| formula | space group | case | functional | result |
|---|---|---|---|---|
| TeAsI | C2/m, monoclinic | - | HSE06+D3 | lattice parameter a 14.08 Å; b lattice parameter 4.037 Å; lattice constant c 9.139 Å; ρ_calc 5.690 g/cm^3; average distance from each atom to its closest neighbor 2.767 Å; lattice angle β of the conventional cell 132.3 degrees |
| CaMgSb | I4/mmm | -3% uniaxial strain along [001] | r2SCAN | lattice parameter a 4.482 Å; lattice constant c 15.65 Å; ρ_calc 3.932 g/cm^3; average distance from each atom to its closest neighbor 3.081 Å; minimum distance from Sb to its nearest neighbors 3.051 Å; d_max from Sb to its first coordination shell 3.216 Å |